Calculations on [Ga(C$_{3}$H$_{4}$N$_{2}$)$_{2}$(H$_{2}$O)$_{4}$]³⁺ dissolved in water (octahedral, singlet, ligand bound by 2 ring N, protonated at ring N ×2; ligand, in any protonation state: imidazole) with B3LYP-D4/C-PCM with 12 explicit outer waters yield an average distance from gallium to the nitrogen donor in the ligand's ring of 2.026 Å, an average Ga–OH₂ bond length of 2.022 Å, a number of hydrogen bonds donated to outer-sphere water molecules of 9 and a count of accepted hydrogen bonds from outer-sphere water of 0.00.